HgCd<sub>2</sub>Se<sub>3</sub> [Cc, monoclinic] | r2SCAN | density: 6.31 g/cm³ | energy above competing phases: 6 meV/atom | cohesive energy: 2.29 eV/atom
Mn<sub>6</sub>Co<sub>5</sub>Ga [Cmmm, orthorhombic] | r2SCAN | density: 7.82 g/cm³ | energy above competing phases: 26 meV/atom | cohesive energy: 4.01 eV/atom | states at Fermi level: 0.39 per eV per atom
CsY<sub>3</sub>Cu<sub>2</sub>Te<sub>6</sub> [C2/m, monoclinic] | r²SCAN+rVV10 | density: 5.53 g/cm³ | energy above competing phases: 11 meV/atom | cohesive energy: 4.35 eV/atom
SrCu<sub>3</sub>Si<sub>2</sub> [P6/mmm, hexagonal] | r2SCAN | density: 5.78 g/cm³ | energy above competing phases: 186 meV/atom | cohesive energy: 3.95 eV/atom | states at Fermi level: 0.36 per eV per atom
TmIn<sub>3</sub>Al<sub>8</sub>P<sub>12</sub> [P1, triclinic] | r2SCAN | density: 3.41 g/cm³ | energy above competing phases: 73 meV/atom
BaSiP2 [C2/c] | r2SCAN | density: 3.80 g/cm³ | cohesive energy: 4.25 eV/atom
Y6Fe2In [Immm] | r²SCAN+rVV10 | density: 5.37 g/cm³ | energy above competing phases: 46 meV/atom | cohesive energy: 4.42 eV/atom | states at Fermi level: 0.74 per eV per atom
Rh5Ga6 [Immm] | r2SCAN | density: 9.85 g/cm³ | energy above competing phases: 10 meV/atom | cohesive energy: 4.70 eV/atom | states at Fermi level: 0.30 per eV per atom
CaNbN₂ [R3̄m] | PBEsol | density: 5.65 g/cm³ | energy above competing phases: -17 meV/atom | states at Fermi level: 0.40 per eV per atom
ordered In<sub>1.5</sub>Ga<sub>0.5</sub>O<sub>3</sub> [Ia-3, cubic] | r2SCAN | density: 6.91 g/cm³ | energy above competing phases: 39 meV/atom | cohesive energy: 4.58 eV/atom
ordered TiGa<sub>1.5</sub>Al<sub>0.5</sub> [I-4m2, tetragonal] | r2SCAN | density: 5.96 g/cm³ | energy above competing phases: 2 meV/atom | cohesive energy: 4.05 eV/atom | states at Fermi level: 0.29 per eV per atom
hexagonal ZnTe [P6<sub>3</sub>mc, hexagonal] | r²SCAN+rVV10 | density: 5.70 g/cm³ | energy above competing phases: 6 meV/atom | cohesive energy: 2.62 eV/atom [observed: ZnTe (F-43m): cohesive energy 109 kcal/mol; ZnTe (sphalerite, F-43m): density 5.68 g/cm³]